Within r2SCAN+rVV10, BaBi2F12 (P-1, #2) is found to have a ΔE_hull of 0.0 meV/atom, a cohesive energy per atom of 3.73 eV atom⁻¹, a density ρ of 6.05 g cm⁻³ and a ΔHf (incl. SOC) of -2.469 eV atom⁻¹.
Within HSE06 + SOC, CsPt2Se3 (R-3m, #166) is found to have a S (undoped, 900 K) of -644 uV/K.
AgIn5S8 (F-43m, #216) (600 K) was studied in r2SCAN, where its 50% thermal conductivity accumulation frequency equals 29 cm⁻¹ and its 90% thermal conductivity accumulation frequency equals 107 cm⁻¹.
La2Mo2O9 (P1) was studied in r2SCAN, where its RI for light linearly polarised in the direction θ = 69° (from z), φ = 83° (from x) equals 2.024, its RI for light linearly polarised in the direction θ = 22° (from z), φ = −120° (from x) equals 2.110 and its RI for light linearly polarised in the direction θ = 82° (from z), φ = −10° (from x) equals 2.134.
GaOCl (Pmmn) was studied in r2SCAN+rVV10, where its F_vib including zero-point energy at 50 K equals 55 meV/atom, its F_vib including zero-point energy at 100 K equals 53 meV/atom, its F_vib including zero-point energy at 200 K equals 41 meV/atom, its F_vib including zero-point energy at 298 K equals 21 meV/atom, its F_vib including zero-point energy at 600 K equals -78 meV/atom and its F_vib including zero-point energy at 1000 K equals -267 meV/atom.
Within r2SCAN, IrPTe (P2_13, #198) (remark: without LO-TO splitting) is found to have a highest optical phonon frequency at Γ of 384 cm⁻¹.
ZnO2 (Pa-3) was studied in r2SCAN (remark: without LO-TO splitting), where its highest optical phonon frequency at Γ equals 882 cm⁻¹.
Within r2SCAN+U and HSE06, SrMgCo(PO4)2 (P-1, #2) is found to have an ε(0) of 8.6.
SrAu4Cd2 (I4/mmm) was studied in r2SCAN, where its plasma frequency equals 5.4 eV, its square root of the mean-square Fermi velocity equals 0.95 ×10⁶ m/s, its total DOS at the Fermi level (both spins) equals 0.26 per eV per atom, its λep equals 0.33, its transport electron-phonon coupling constant equals 0.34 and its phonon energy at 50% of the integrated transport EPC strength λtr equals 6.9 meV.
CaRh2B2 (Fddd, #70) was studied in r2SCAN, where its Tc (μ* = 0.10) equals 0.00 K and its Tc (μ* = 0.16) equals 0.00 K.
Within HSE06 + SOC, holes in Cs2Hg3S4 (Ibam, #72) (remark: The holes are so heavy that they may hop rather than move in bands, which the calculation assumes) is found to have a thermopower at 900 K for a doping level of 1e+18 cm⁻³ of 848 uV/K, a thermopower at 900 K for a doping level of 1e+19 cm⁻³ of 650 uV/K, a thermopower at 900 K for a doping level of 1e+20 cm⁻³ of 451 uV/K and a thermopower at 900 K for a doping level of 1e+21 cm⁻³ of 255 uV/K.
Ba3Ca3As4P2 (P-62m, #189) was studied in r2SCAN+rVV10, where its centroid of the Ba-projected phonon DOS equals 97 cm⁻¹, its centroid of the Ca-projected phonon DOS equals 154 cm⁻¹, its centroid of the As-projected phonon DOS equals 131 cm⁻¹ and its centroid of the P-projected phonon DOS equals 205 cm⁻¹.
ordered Cs0.5Li0.5F (C2/c, #15) was studied in r2SCAN, where its max. polar LO freq. equals 588 cm⁻¹.
Within r2SCAN + SOC, holes in Ba3Al2P4 (Pnma) is found to have a maximum power factor per unit relaxation time (PF/τ) at 300 K of 6.8 ×10¹⁰ W/(m K² s), a maximum power factor per unit relaxation time (PF/τ) at 600 K of 13 ×10¹⁰ W/(m K² s) and a maximum power factor per unit relaxation time (PF/τ) at 900 K of 17 ×10¹⁰ W/(m K² s).
A7 elemental phosphorus (R-3m, #166) was studied in r2SCAN, where its electrical resistivity along the a axis at 300 K equals 38 uOhm cm and its ρc(300 K) equals 43 uOhm cm.
Within r2SCAN, Zr3Cu4Si2 (P-62m) is found to have an rms atomic displacement of zirconium per Cartesian direction at 298 K of 0.066 Å, an rms atomic displacement of copper per Cartesian direction at 298 K of 0.077 Å and an rms atomic displacement of silicon per Cartesian direction at 298 K of 0.067 Å.
AuSiP (R3m, #160) was studied in r2SCAN + SOC (remark: The undoped crystal's own electrons and holes change the coefficient by 10 μV/K or more up to 10¹⁹ per cm³ at 900 K, and the second set's often at heavier doping and lower temperature too. Those values hang on the gap, and on giving electrons and holes the same relaxation time. r2SCAN usually makes a gap too narrow. HSE06 gives these bands a gap of 1.34 eV), where its undoped electrical conductivity over relaxation time at 600 K equals 0.0018 ×10¹⁸ per Ω m s and its undoped electrical conductivity over relaxation time at 900 K equals 0.085 ×10¹⁸ per Ω m s.
Within r2SCAN+U, La2CoAlO6 (R-3) is found to have an ε(0) of 24.0.
Within r2SCAN+rVV10 and r2SCAN, CsSmGeS4 (P2_12_12_1, #19) (remark: signs depend on the cell's orientation) is found to have a piezoelectric coefficient d14 of 0.5 pC/N, a piezoelectric coefficient d25 of -2.9 pC/N and a piezoelectric coefficient d36 of 2.7 pC/N.
BaMg5As4 (P-3m1, #164) (300 K) was studied in r2SCAN, where its lattice thermal conductivity equals 1.4 W/(m·K), its phonon thermal conductivity of the isotopically pure crystal equals 1.4 W/(m·K), its lattice thermal conductivity at a grain size of 100 nm equals 1.2 W/(m·K), its thermal diffusivity of the lattice equals 0.88 mm²/s, its CV/V equals 1.61 MJ/(m³ K) and its anharmonic linewidth/frequency (heat-capacity-weighted, %) equals 4.0.
Within HSE06, BiScTeO6 (P-31c, #163) is found to have an optical dielectric constant of 4.45, a n of 2.11, a double refraction of 0.047, a normal-incidence reflectivity from ε∞ of 0.127 and an electronic dipole polarizability of 15.5 Å³ per formula unit.
Electron carriers in calcium dioxide (C2/c, #15) was studied in r2SCAN + SOC, where its thermopower at 600 K for a doping level of 1e+18 cm⁻³ equals -830 uV/K, its thermopower at 600 K for a doping level of 1e+19 cm⁻³ equals -631 uV/K, its thermopower at 600 K for a doping level of 1e+20 cm⁻³ equals -433 uV/K and its thermopower at 600 K for a doping level of 1e+21 cm⁻³ equals -233 uV/K.
Ag2MgSnS4 (I-4, #82) was studied in r2SCAN, where its explicit (electron-phonon) part of the temperature derivative of the energy gap at 300 K equals -0.28 meV/K, its electron-phonon zero-point renormalization of the band gap (fixed lattice) equals -92 meV and its constant-volume vibrational band-gap renormalisation at 300 K equals -135 meV.
monoclinic hafnium(IV) oxide (P2_1/c, #14) (600 K) was studied in r2SCAN, where its third-order force as a percentage of the second-order force for classical thermal displacements equals 17, its four-phonon scattering as a percentage of all scattering of heat-carrying phonons equals 7 and its tunnelling contribution as a percentage of thermal conductivity equals 10.